Calculated properties

[r²SCAN on r²SCAN+rVV10 geometries] (101) face of alpha-cristobalite SiO2 carrying 4.9 hydroxyls per square nanometre as single silanols, O atom (in C2H6O2Si; bonded to C and Si; accepting an H bond from O; one of 2 alike) of the adsorbed product of the step O-Si(nPr)(OMe)2* + H → O-Si(OMe)2* + C3H8 (earlier: Si(nPr)(OMe)3 binds at O-H and loses OMe as MeOH), at a coverage of 0.61/nm² (remark: the product may have lower forms): O Bader charge (ground state) = -1.38 e, Bader charge of O with the core hole (hole charge included) = -0.80 e, increase in the adsorbate's Bader electron population with the core hole (an overestimate of the charge transfer) = 0.13, full span of initial-state O 1s XPS shifts within the set of like atoms (highest − lowest) = 0.09 eV
[r²SCAN] alpha-Al2O3 in R-3c, Ga on Al's site next to a vacancy of O, charge 0: ⟨q_Bader⟩ over 2 O atoms at 3.1 Å from the defect centre = -1.70 e, q_Bader(O) for one atom 3.2 Å from the defect center = -1.65 e, q_Bader(Al) for one atom 3.3 Å from the defect center = 2.53 e, q_Bader(O) for one atom 3.4 Å from the defect center = -1.68 e, q_Bader(Al) for one atom 4.6 Å from the defect center = 2.52 e
[r²SCAN] monoclinic HfO2 in P21/c, interstitial O, charge -2: ⟨q_Bader⟩ over 2 O atoms at 2.6 Å from the defect centre = -1.35 e, q_Bader(O) for one atom 2.7 Å from the defect center = -1.29 e, q_Bader(O) for one atom 2.9 Å from the defect center = -1.36 e, q_Bader(O) for one atom 3.0 Å from the defect center = -1.36 e, q_Bader(O) for one atom 3.1 Å from the defect center = -1.35 e, q_Bader(Hf) for one atom 3.2 Å from the defect center = 2.65 e
[r²SCAN on r²SCAN+rVV10 geometries] amorphous InGaZnO4 surface with OH at an areal density of 6.9 nm⁻², surface O atom (bonded to Zn and Ga, and to Ga of the adsorbate; 0.6 Å below the adsorbate-free surface's top heavy atom) beside the adsorbed product of the step O-GaMe2* + H2O → O-GaMe(OH)* + CH4 (earlier: GaMe3 binds at O-H and loses Me as CH4), at a coverage of 0.86/nm² (remark: one small patch, and a learned potential made the glass; the surface is metastable, as it has a lower form; the product may have lower forms): O Bader charge (ground state) = -1.28 e, Bader charge of O with the core hole (hole charge included) = -0.78 e